Calculated properties

melt-quenched amorphous InGaZnO₄ (quench rate 3 K/ps), Zn atom (neighbours O at 2.02, 2.06, 2.07 and 2.12 Å; H at 1.72 Å; nearest metal Zn at 2.82 Å; 1.72 Å from the defect) at an O vacancy with one H 4.4 Å away (charge +1; as H on metal; the missing O was bonded to 2 Ga and 1 Zn; the metals nearest to the vacant site are Ga at 1.8 Å, Ga at 2.0 Å, Zn at 2.7 Å, Zn at 2.9 Å and Zn at 3.2 Å) by DFT (r2SCAN) (remark: such values missed their lab check; a learned potential made the glass) -> C_Q (e²qQ/h) of ⁶⁷Zn 17.3 MHz, EFG tensor asymmetry 0.23
α-aluminium oxide, vacant O site neighboring a C-on-O substitution (Va_O–C_O), total magnetization (μB): 1 for q = -1, 0 for q = -2, metastable minimum for q = -1 by HISS -> total mass-weighted distortion ΔQ (-1/-2) 1.70 amu^½ Å, maximum atomic displacement between charge states -1 and -2 0.18 angstrom
Ga₂O₃ in the amorphous phase, Ga atom (bonded to 6 O at 1.95 to 2.07 Å), quenched structure 7, no defects by DFT (r2SCAN) (remark: such values missed their lab check; a learned potential made the glass) -> C_Q(⁷¹Ga) -6.2 MHz, EFG tensor asymmetry 0.54
the gas-phase dissociation Ti(NHMe)(NMe2)3⁺ → Ti(NHMe)(NMe2)2⁺ + NMe2 by ωB97M-V//ωB97X-D3(BJ) (remark: not checked against measurements) -> energy of dissociation at 0 K 2.23 eV
monoclinic zirconium oxide, Sr-on-Zr substitution neighboring a C-on-O substitution (Sr_Zr–C_O), -2 charge state, on the oxygen site with 4 zirconium neighbors between 2.15 and 2.27 Å by DFT (r2SCAN) -> q_Bader(O) for one atom 3.7 Å from the defect center -1.28 e
Si dangling bond (backed by two O and one Si) with added S near the interface of SiO2 on Si(001) (model 2), a-SiO₂ side of interface 1, d = 0.9 Å by HISS (remark: one site in one model; a nearby site is lower; a lower state of another sort isn't counted; the site was built around H, so may be tight; a lower structure may be missing; the passivant also bonds to other atoms; includes a wider rearrangement of the stack; not checked against measurements) -> detachment energy of sulfur as a free atom, with the charge state staying at -1 4.90 eV
amorphous multicomponent oxide with In, Ga and Zn cations in a mole ratio of 4:1:1, In atom (bonded to 6 O; to 7 O without the defect; 2.66 Å from the defect) at an O vacancy (charge 0; the missing O was bonded to 4 In; nearest metals In at 1.6 Å, In at 1.9 Å, In at 2.0 Å, In at 2.7 Å and In at 3.6 Å) by DFT (r2SCAN) (remark: not checked against measurements; a learned potential made the glass; with the core hole its sign may differ) -> initial-state contribution to the In 1s binding energy shift from the average over In atoms in the defect-free film -0.10 eV, ΔE_B(In 1s, initial state) with respect to the same site in the defect-free cell 0.03 eV
Si-N cleavage reaction in the SiN_x wet etch by aqueous HF (model cluster Si(OH)₃-NH₂), plus 2 explicit H2O, etchant conc. 1 M, proceeding associatively by ωB97M-V/SMD//B3LYP-D4 (remark: this method missed its lab check) -> reactant complex (RC) electronic energy relative to infinitely separated reactants -63.9 kJ mol⁻¹, electronic energy of the Si–F bond-forming first transition state with respect to the separated reactants -53.1 kJ mol⁻¹, adduct-intermediate electronic energy measured from the reactants at infinite separation -119.4 kJ mol⁻¹, electronic energy of the silicon–nitrogen bond cleavage transition state (TS2) referenced to the infinitely separated reactants -91.6 kJ mol⁻¹, electronic energy of the product complex relative to the isolated reactants -109.3 kJ mol⁻¹
V_Si near the Si₄O₅N₂/Si(001) interface, d = 7.7 Å into Si from interface 1, 4 bonded Si neighbours by hybrid DFT (HSE06) (remark: one site in one model; a nearby site is lower; a lower state of another sort isn't counted; a broken-symmetry spin state; this method missed its lab check) -> effective correlation energy U_eff at charge state +1 0.26 eV, effective correlation energy U_eff at charge state 0 0.63 eV
MgZnO2 (Pmc21) with Cl on 1.56% of the O sites (6.6×10²⁰ cm⁻³), ordered alloy, periodic array of neutral dopants, site beside 2 Mg and 2 Zn, at the undoped r2SCAN lattice, site symmetry m, no spin-orbit coupling by TASK on r2SCAN geometries (remark: not checked against measurements; another form is close in energy, and other methods may prefer it) -> E_F − E_C (undoped host with the same number of electrons in jellium) 0.691 eV
wurtzite gallium(III) nitride (P6₃mc), Be interstitial defect neighboring a Fe-on-Ga substitution (Beᵢ–Fe_Ga), charge +2, spin 5/2, about Cs symmetry, nucleus: Ga with 4 N at 1.94 to 1.96 Å, 3.19 Å from the atom with the most spin, mean of 2 alike by PBEsol on HSE06 geometries (remark: the isotropic part lacks core polarization) -> A_iso(⁶⁹Ga) 10.1 MHz, Ga-69 dipolar hyperfine constant A_dip (A∥ = A_iso + 2A_dip) 1.41 MHz
an extra Cl atom in amorphous TiSi, mean over cells by r2SCAN on a learned potential's geometries (remark: a learned potential made the glass; too high, as those sites weren't relaxed in DFT) -> median excess energy of the other sites over the most stable one 2.47 eV
beta-trisilicon tetranitride, Pd-on-Si substitution (Pd_Si), charge -3, spin 1/2, about C1 symmetry, nucleus: N with 2 Si at 1.63 to 1.65 Å and 1 Pd at 2.01 Å, 2.01 Å from the atom with the most spin by hybrid DFT (HSE06) -> atomic p spin population ρ_p (PAW sphere) 0.019 electrons
transition state of the gas-phase reaction MoH2Cp2 + Si(NH2)4 → MoH2(NH2)Cp + Si(NH2)3(cyclo[CHCHCHCHCH]), singlet path; second reactant: a molecular model of an amino group; surface modeled: silicon nitride by ωB97X-D3(BJ) (remark: another of the model's groups binds in the highest saddle, which may lie too low) -> magnitude of ν_imag 92 1/cm, r(Mo–N) for the extra bond linking the two reactants 2.21 angstrom, Mo-N MBO (additional reactant–reactant bond) 0.55, Σq_Hirshfeld (atoms of reactant 1) -0.04 e
quartz (silicon dioxide) (P3₂21), F-on-O substitution neighboring a C-on-Si substitution (F_O–C_Si), total magnetization (μB): 0 for q = +1, 1 for q = 0, metastable minimum for q = 0 by DFT (r2SCAN) (remark: the carrier changes its orbital on the way; from an extrapolated curve; such barriers missed their lab check, and real ones can be far lower) -> classical e⁻ capture barrier (CCD curve crossing, q_initial = +1) 0.01 eV
SiHCl₂–Cl bond-breaking step SiHCl₃* → SiHCl₂* + Cl* on Si-terminated CoSi₂(111) with 1.3 iPr-amd nm⁻² preadsorbed, 1.49 nm² cell, iPr-amd: N,N'-diisopropylacetamidinate by rev-vdW-DF2 -> breaking Si-Cl bond distance at the TS 2.35 angstrom, imaginary frequency of the transition state (magnitude, rigid slab) 98 1/cm, net Bader charge on the adsorbate in the activated complex -0.64 e, change in forward activation energy on including zero-point energy -0.05 eV
amorphous InGaO_x (In/Ga = 1/2), O atom (bonded to 3 Ga at 1.85 to 1.95 Å), quenched structure 3, no defects by HSE06 on r2SCAN geometries (remark: such values missed their lab check; a learned potential made the glass) -> NQCC C_Q for ¹⁷O 6.20 MHz
Si₃N₄-on-silicon system with (111) substrate orientation, N vacancy (charge 0; spin moment 1 μB; 4.2 Å into the amorphous Si3N4 from the interface; nearest its centre are Si at 1.3 Å, Si at 1.7 Å and N at 2.4 Å) in a stack by PBEsol on HSE06 geometries (remark: atoms' shifts narrowly missed their lab check; one small model of the interface; atoms move off their sites) -> initial-state Si 2p binding energy shift due to the defect, for a single atom 1.3 Å from the defect centre 0.13 eV, initial-state Si 2p binding energy shift due to the defect, for a single atom 1.7 Å from the defect centre -0.15 eV, initial-state N 1s binding energy shift due to the defect, for a single atom 2.4 Å from the defect centre 0.00 eV, mean initial-state N 1s core-electron binding energy shift (ΔCEBE) induced by the defect on 2 atoms lying 2.6 Å from its centre, the lower in value of 2 classes at that radius -0.04 eV, initial-state ΔBE(N 1s) due to the defect (single atom, higher ΔBE of 2 site types 2.6 Å from defect center) 0.23 eV, initial-state N 1s binding energy shift due to the defect, for a single atom 2.7 Å from the defect centre 0.04 eV
amorphous multicomponent oxide with In, Ga and Zn cations in a mole ratio of 2:3:1, O atom (bonded to 2 Ga and 1 Zn; 3.32 Å from the defect) at an O vacancy with one H 2.0 Å away (charge -1; as H on metal; the missing O was bonded to 1 In and 2 Ga; the metals nearest to the vacant site are In at 1.5 Å, Ga at 2.0 Å, Ga at 2.6 Å, Zn at 3.3 Å and Ga at 3.4 Å) by DFT (r2SCAN) (remark: not checked against measurements; a learned potential made the glass; it may ionize in a larger cell; metals trap two of the electrons, and in HSE06 such forms are almost never as stable as charge +1; without the cell's charged background, about 0.2 eV higher per unit of positive charge; with the core hole its sign may differ) -> initial-state contribution to the O 1s binding energy shift from the average over O atoms in the defect-free film -0.36 eV, ΔE_B(O 1s, initial state) with respect to the same site in the defect-free cell -0.01 eV
the reaction NH3* + O* → NH2* + OH* on Sc/Si-terminated ScSi(010) (axes c < a < b) by rev-vdW-DF2 -> breaking N-H bond distance at the TS 1.40 angstrom, H-O separation at the saddle point for the nascent bond 1.21 angstrom, imaginary frequency of the transition state (magnitude, rigid slab) 1137 1/cm, net Bader charge on the adsorbate in the activated complex -1.37 e, change in forward activation energy on including zero-point energy -0.15 eV
the gas-phase oxidative addition Pt(CH3)2 + PH3 → PtH(CH3)2(PH2) by ωB97X-D3(BJ) (remark: a species has a lower, rearranged form; a species is a high-lying triplet, not what would really form) -> r(P···H) in the product (cleaved bond) 2.83 angstrom, P-H Mayer BO (cleaved bond, product) 0.00, length of the newly formed Pt–P bond in the product 2.28 angstrom, Pt–P Mayer bond order in the product (new bond) 0.99, length of the newly formed Pt–H bond in the product 1.59 angstrom, Pt–H Mayer bond order in the product (new bond) 0.89
zinc-blende InP (F-43m), Ta on In's site, charge +2, atom: In with 4 P at 2.54 to 2.66 Å, 4.2 Å from the defect by HSE06 ΔSCF on r2SCAN geometries (remark: such values missed their lab check, which had only other elements; one k-point can split like atoms by about 0.3 eV) -> E_B(In 3d) − E_B(In 3d, perfect crystal) 0.56 eV
HfO2/SiO2 on Si(001), O atom (bonded to 2 Si at 1.65 to 1.66 Å with an angle of 145°; 1.7 Å from the defect's centre; 0.1 Å into the Si from the Si/SiO2 interface at the channel's upper face) at a Si dangling bond (backed by two Si and one O) (charge 0; spin moment 1 μB; 0.6 Å into the Si from the Si/SiO2 interface at the channel's upper face) in a stack by r2SCAN ΔSCF on HSE06 geometries (remark: atoms' shifts narrowly missed their lab check; one small model of the interface; the mean of any spin-split line; includes this model's interface dipole) -> ΔBE of O 1s (reference: mean line inside the a-SiO₂ on top of the channel, defect absent) -1.11 eV
diamond(100)-(2×1) with 1 F per dimer carbon (2 per dimer), etch step (*C)2(*CF)CF + HF(g) → (*C)(*CF)CF2 + *CH (HF breaking the C-C back bond), 1.01 nm² slab model by HSE06-D3(BJ)//r2SCAN+rVV10 (remark: its k-points omit Γ, so the gap may be too wide) -> theoretical E_gap (thin slab, incl. surface states, before reaction) 4.50 eV, energy of the highest occupied state of the initial slab, referenced to vacuum -9.37 eV, energy of the lowest unoccupied state of the initial slab, referenced to vacuum -4.86 eV, theoretical band gap of the thin slab at the transition state, including surface states 3.83 eV, theoretical bandgap of the thin slab with surface states in the adsorbed-product configuration 4.42 eV